Simulation summary

At the hybrid DFT (HSE06) level, Hg2RbScTe4 (#23) shows a theoretical band gap of 2.1 eV.